Computed values

[HISS + one-dimensional multiphonon theory with HSE06 coupling] 4H-SiC, boron–vacancy complex (B_Si–Va_C), on the hexagonal site of C and the quasi-cubic site of Si, net spin 1 μB at charge 0 and 0 μB at charge -1 (remark: such values missed their lab check badly, and real capture can be far faster): direct nonradiative multiphonon electron capture cross section at T = 300 K, initial charge state 0 = 3.9e-14 cm²
[HSE06 + one-dimensional multiphonon theory] wurtzite GaN (#186), vacancy–hydrogen complex (Va_N–H_i), net spin 1 μB at charge +1 and 0 μB at charge 0 (remark: one charge is never the lowest (negative U); from an extrapolated curve; near or past the s-wave limit, so it only shows fast capture; such values missed their lab check badly, and real capture can be far faster): direct nonradiative multiphonon electron capture cross section at T = 300 K, initial charge state +1 = 6.9e-13 cm², direct nonradiative multiphonon electron capture cross section at T = 150 K, initial charge state +1 = 1.6e-12 cm², direct nonradiative multiphonon electron capture cross section at T = 450 K, initial charge state +1 = 4.1e-13 cm², electron capture coefficient Cn at 300 K by direct multiphonon capture, initial charge state +1 = 1.8e-05 cm³/s, apparent activation energy for thermally activated electron capture, from σn(T) near 300 K, capture at charge +1 = -0.03 eV
[r2SCAN + one-dimensional multiphonon theory with HSE06 coupling] C (Fd-3m), Sb on C's site, net spin 0 μB at charge +1 and 1 μB at charge 0 (remark: one charge would lose its carrier to a band; the carrier changes its orbital on the way; depends on the cell's size; near or past the s-wave limit, so it only shows fast capture; such values missed their lab check badly, and real capture can be far faster): direct nonradiative multiphonon electron capture cross section at T = 300 K, initial charge state +1 = 1.1e-13 cm²
[HSE06 + one-dimensional multiphonon theory] bixbyite In2O3 (#206), lithium-for-indium substitution (Li_In), on the In site with 6 O neighbours at a mean 2.19 Å, net spin 1 μB at charge -1 and 0 μB at charge -2 (remark: one charge is never the lowest (negative U); the carrier changes its orbital on the way; the host also self-traps holes; from an extrapolated curve; near or past the s-wave limit, so it only shows fast capture; such values missed their lab check badly, and real capture can be far faster): hole-capture cross section of the -2 charge state at 300 K, direct multiphonon process = 1.3e-13 cm², hole-capture cross section of the -2 charge state at 150 K, direct multiphonon process = 1.6e-13 cm², hole-capture cross section of the -2 charge state at 450 K, direct multiphonon process = 1.1e-13 cm², hole capture coefficient Cp at 300 K by direct multiphonon capture, initial charge state -2 = 6.6e-07 cm³/s, local Arrhenius activation energy of the cross-section for capturing a hole at charge -2, near 300 K = -0.01 eV
[HISS + one-dimensional multiphonon theory with HSE06 coupling] monoclinic HfO2, iridium-for-hafnium substitution (Ir_Hf), net spin 1 μB at charge -2 and 0 μB at charge -3 (remark: one charge is never the lowest (negative U); such values missed their lab check badly, and real capture can be far faster): direct nonradiative multiphonon electron capture cross section at T = 300 K, initial charge state -2 = 3.9e-19 cm²
[HISS + one-dimensional multiphonon theory with HSE06 coupling] diamond cubic Si, zinc–lithium complex (Zn_Si–Li_i), net spin 1 μB at charge 0 and 0 μB at charge -1 (remark: the carrier changes its orbital on the way; from an extrapolated curve; other routes probably dominate; such values missed their lab check badly, and real capture can be far faster): direct nonradiative multiphonon electron capture cross section at T = 300 K, initial charge state 0 = 2.7e-24 cm², hole-capture cross section of the -1 charge state at 300 K, direct multiphonon process = 6.3e-14 cm²
[DD-r2SCAN + one-dimensional multiphonon theory with HSE06 coupling] quartz (SiO2) (#154), carbon-for-oxygen substitution (C_O), net spin 1 μB at charge +1 and 2 μB at charge 0, in a metastable form at charge +1 (remark: one charge is never the lowest (negative U); such values missed their lab check badly, and real capture can be far faster): hole-capture cross section of the 0 charge state at 300 K, direct multiphonon process = 8.1e-21 cm²
[DD-r2SCAN + one-dimensional multiphonon theory with HSE06 coupling] beta-Si3N4, vacant silicon site (Va_Si), net spin 1 μB at charge -1 and 0 μB at charge -2 (remark: from an extrapolated curve; other routes probably dominate; such values missed their lab check badly, and real capture can be far faster): hole-capture cross section of the -2 charge state at 300 K, direct multiphonon process = 2.5e-16 cm²
[r2SCAN + one-dimensional multiphonon theory with HSE06 coupling] zinc-blende GaAs (#216), chromium-for-gallium substitution (Cr_Ga), net spin 2 μB at charge +1 and 3 μB at charge 0 (remark: may be a broken-symmetry spin state; such values missed their lab check badly, and real capture can be far faster): hole-capture cross section of the 0 charge state at 300 K, direct multiphonon process = 2.1e-14 cm²
[r2SCAN + one-dimensional multiphonon theory with HSE06 coupling] InGaZnO4 (#10), phosphorus-for-oxygen substitution (P_O), with its cations ordered, on the O site with 2 Ga + 2 Zn neighbours at a mean 2.03 Å, net spin 0 μB at charge +1 and 1 μB at charge 0, in a metastable form at charge +1 (remark: one charge is never the lowest (negative U); one vibration describes it poorly; other routes probably dominate; such values missed their lab check badly, and real capture can be far faster): direct nonradiative multiphonon electron capture cross section at T = 300 K, initial charge state +1 = 7.5e-22 cm²
[r2SCAN + one-dimensional multiphonon theory with HSE06 coupling] monoclinic ZrO2, tungsten-for-zirconium substitution (W_Zr), net spin 0 μB at charge +2 and 1 μB at charge +1 (remark: from an extrapolated curve; other routes probably dominate; such values missed their lab check badly, and real capture can be far faster): direct nonradiative multiphonon electron capture cross section at T = 300 K, initial charge state +2 = 3.8e-16 cm²